Calculated properties

We ran HSE06 hybrid DFT on Ge2 Mo3 Si1 Ti3 (P-62m) (ε_[0001] = -2%, uniaxial) (remark: without LO-TO splitting) and found that its top zone-centre optical mode is 456 1/cm. We ran r2SCAN meta-GGA on Ca1 Mg1 O6 W1 Y1 (Cm) (remark: without LO-TO splitting) and found that its top zone-centre optical mode is 774 1/cm. When Au1 La1 O2 (R-3m) ((0001) biaxial strain, ε = +0.5%) is calculated with r2SCAN meta-GGA (remark: without LO-TO splitting), the top zone-centre optical mode is 637 1/cm. When Ir2 Ni1 Pt1 (I-4m2) ((001) biaxial strain, ε = +0.75%) is calculated with DFT (PBEsol) (remark: without LO-TO splitting), the top zone-centre optical mode is 224 1/cm. When NaAl2S3I (Cm) (-2.25% biaxial strain in the (001) plane) is calculated with r2SCAN meta-GGA (remark: without LO-TO splitting), the top zone-centre optical mode is 498 1/cm. We ran DFT (PBEsol) on Ag6 F8 Sr1 (R-3) (+3% strain along the [1-100] axis, no transverse cell relaxation) (remark: without LO-TO splitting) and found that its top zone-centre optical mode is 343 1/cm. When S2 Sn1 Zn1 (P-3m1) is calculated with PET-MAD-S 1.6 (machine-learned potential) (remark: without LO-TO splitting), the top zone-centre optical mode is 250 1/cm. We ran PET-OMAD-S (machine-learned potential) on Al1 Cu2 In1 O4 (C2/m) (remark: without LO-TO splitting) and found that its top zone-centre optical mode is 696 1/cm. We ran DFT (PBEsol) on Ag1 Ni1 Te1 (P4/nmm) (remark: without LO-TO splitting) and found that its top zone-centre optical mode is 188 1/cm. We ran PET-MAD-S 1.6 (machine-learned potential) on Al1 As1 In2 P2 (P3m1) (remark: without LO-TO splitting) and found that its top zone-centre optical mode is 421 1/cm. We ran PET-MAD-S 1.6 (machine-learned potential) on δ-AuSn (P63/mmc) (-0.5% uniaxial strain along [0001]) (remark: without LO-TO splitting) and found that its top zone-centre optical mode is 163 1/cm. When Rb2Ca2AsSb (P4mm) is calculated with r2SCAN meta-GGA (remark: without LO-TO splitting), the top zone-centre optical mode is 211 1/cm.